First-principles data

According to RPBE//rev-vdW-DF2, Ta(NH2)Cp(CO) adsorbed on N-terminated ε-TaN(10-11) (remark: the same calculation in rev-vdW-DF2 missed its lab check) has a formation energy (against Ta(s), CH4(g), H2O(g), NH3(g) and H2(g)) of 4.97 eV.

According to r2SCAN, the sulfur–silicon complex (S_As–Si_As) in ZB gallium monoarsenide (charge 0, Cs symmetry, local vibrational mode: the 2nd highest of 3) has an isotope shift of the harmonic wavenumber (³⁰Si in place of ²⁸Si at the defect's Si) of -10.6 cm-1.

According to r2SCAN, a Si dangling bond (backed by two O and one Ge) with P in place of the Si near the interface of SiO2 on Ge(001) (1.1 Å into the amorphous SiO2 from interface 2) (remark: one site in one model; not checked against measurements) has a passivation reaction energy (negative if exothermic) exchanging atoms with black P and Si (Fermi level at mid-gap of Ge) of 1.31 eV.

According to PBE0-D3(BJ) on r2SCAN+rVV10 geometries, the reaction Hf-N + H2O → Hf-OH + H-N of one molecule with one Hf-N bond in Hf2Si2O5N2 in the amorphous state (for a representative 2.08 Å Hf–N bond, attacked Hf coordinated by 5 O and 2 N, leaving N by 1 Si and 2 Hf at 106° and 122° to the bond) (remark: the same calculation in r2SCAN+rVV10 missed its lab check on reaction energies; a learned potential made the glass; other bonds change too; the search is unsure in glasses with a metal; the attacked bond doesn't fully break) has a reaction energy (from the free gas and the empty glass, negative if favourable) of 0.31 eV.

At the r2SCAN+rVV10 level, a Cl atom (bonded to Al; accepting an H bond from O; one of 2 alike) of intact adsorbed AlCl3 on α-cristobalite SiO2(101) with 4.9 single silanols per nm² (coverage 0.61 per nm²) shows a bond length Cl-Al of 2.12 Å, a hydrogen-bond length from H to its acceptor (accepted from O) of 2.41 Å and a height above the adsorbate-free surface's top heavy atom of 1.6 Å.

At the HSE06 on r2SCAN geometries level, an In atom (neighbours O at 2.11, 2.19, 2.21 and 2.38 Å; H at 2.10 Å; nearest metal Ga at 3.03 Å; 1.94 Å from the defect) with the most spin in its sphere at an O vacancy holding one H (charge 0; as H on metal; the missing O was bonded to 2 In and 1 Ga; nearest metals In at 1.9 Å, Ga at 2.0 Å, In at 2.2 Å, Zn at 3.9 Å and Zn at 3.9 Å) in low-density a-InGaZnO4 model with ρ = 5.53 g·cm⁻³ (remark: a learned potential made the glass; this form is never the stable one in HSE06) shows a net s spin on the atom (in its PAW sphere) of 0.092 electrons, a net p spin on the atom (in its PAW sphere) of 0.054 electrons and a net d spin on the atom (in its PAW sphere) of 0.009 electrons.

At the r2SCAN on r2SCAN+rVV10 geometries level, a Co atom (bonded to 7 C, and to 2 Ru of the surface) of intact adsorbed CoCp(CO)2 on Ru(0001)-p(2×2)-O (θ = 1/4, hcp sites) (adsorption density 0.99 nm⁻²) shows a Bader charge of Co (ground state) of 0.59 e, a Bader charge of Co (with the core hole, counting its charge) of 0.44 e and an adsorbate's gain of Bader electrons with the core hole (which overstates the charge transfer) of 1.03.

According to r2SCAN, C segregant at the Ti-terminated Cu(111)/TiN(111) coincidence interface (substituting at the most open Cu lattice site, areal density one solute per 0.66 nm², 4:3 cell matching, rotation angle 30°, TiN in-plane strains of -2.4% and -2.4%) (remark: not checked against measurements; an idealized interface, with no sites tried inside the TiN; the solute relaxes over 1 Å off that site) has a segregation energy from an interstitial site in bulk Cu (negative if bound) of -0.88 eV.

According to ωB97M-V//ωB97X-D3(BJ), the gas-phase dissociative ionization e⁻ + GaPhCl2 → GaCl2⁺ + Ph + 2 e⁻ (remark: not checked against measurements) has a thermochemical threshold energy at 0 K of 11.80 eV.

According to HSE06 on r2SCAN geometries, an O atom (bonded to 2 In and 1 Zn; 1.71 Å from the defect) at interstitial H (charge +1; as a hydroxyl; nearest metals Zn at 2.4 Å, In at 2.6 Å, Ga at 2.6 Å, In at 2.8 Å and In at 3.1 Å) in amorphous 5:1:3 indium-gallium-zinc oxide (remark: such values missed their lab check; a learned potential made the glass; the sign means little, as η is near 1) has a quadrupole coupling C_Q of ¹⁷O of 4.69 MHz.

According to RPBE, Al-site P at the commensurate Al3Sc(111)/TaN(0001) heterointerface, with TaN in the WC structure type and Ta-terminated (1 solute per 0.87 nm², 1:4 surface unit cell match, twist angle 0°, TaN strain -1.6% and -1.6%) (remark: not checked against measurements; an idealized interface, with no sites tried inside the TaN) has a segregation energy from a substitutional site in bulk Al3Sc (negative if bound) (most stable site) of -0.35 eV.

At the PBEsol level, the band of the rock of BH2 bonded to Si (one mode per cell) at the reacting site after the step BH3(g) → BH2* + H* (at an adatom and the nearest rest atom (bare Si and bare Si)) on clean Si(111)-2×2 with adatoms (1.5 nm² cell) (remark: not checked against measurements; the product may have lower forms; rough, from few k-points) shows an infrared intensity (per cell, summed over both in-plane directions) of 89 km/mol.